First-principles data

Co2 Cr2 Nb3 V1 (I4mm)
functional: PBEsol
formation enthalpy: 0.0 eV/atom

Br2 Cl4 K2 Mn1 (I4/mmm)
functional: PBEsol+DMFT
maximum long-time d-shell magnetic moment in the paramagnetic phase: 3.298 μB
largest instantaneous d-shell magnetic moment: 3.505 μB

fergusonite YNbO4 (C2/c), Sn substituting for Nb, 1 in 4
functional: r2SCAN
energy of substitution: 6.8 eV

Ca1 Pt2 Y1 (Fm-3m), (110) face, t<sub>film</sub> = 4.9 Å
functional: PBEsol
electron work function: 2.8 eV

Al8 Fe1 Mn1 Pd4 (P2/m)
functional: r2SCAN
ρ<sub>calc</sub>: 5.946 g/cm³
mean nearest-neighbor separation: 2.531 Å
a: 7.227 Å
b lattice parameter: 4.220 Å
lattice parameter c: 7.328 Å
lattice parameter β (conventional cell): 109.9 deg

Zr3NbN3 (Cmcm), (001) surface, 9.2 Å film
functional: r2SCAN+SOC
N(E) within ~0.2 eV of E<sub>F</sub>: 0.513 states/eV per atom

Pd4NiCu3 (P4/mmm), neutral Cu vacancy (site 3 of 3), 32-atom cell, from the pure elements
functional: PBEsol
formation energy E<sub>f</sub>: 1.4 eV

KLiS (P4/nmm), (100) surface, 12.8 Å film
functional: HSE06
calculated minimum direct band gap: 3.409 eV